Calculated properties

Task: estimate the HSEsol result for the (100) RbLiCl2 surface (No. 63) (6.1-Å-thick slab).
Answer: CBM depth below vacuum 1.4 eV

Q: What does MGGAC give for Pb2ClF5 (I4mm)?
A: The effective mass of electrons is 0.56 m₀.

Task: estimate the LDA result for an Al substitutional on Sn (AlSn) (site 2 of 2) in AgSn2As3 (No. 9) (site fraction 1/12) (remark: doubtful: it includes the strain energy of another functional's geometry).
Answer: energy of substitution -0.7 eV

Q: What does LDA give for the (100) KCuFCl2 surface (No. 140) (7.0-Å-thick slab)?
A: The electronic density of states near the Fermi level (within about 0.2 eV) is 0.195 states/eV per atom.